Calculated properties

Task: estimate the r2SCAN+rVV10 result for C8H12ClN3O3S in P21.
Answer: formation energy from the elements -0.4 eV per atom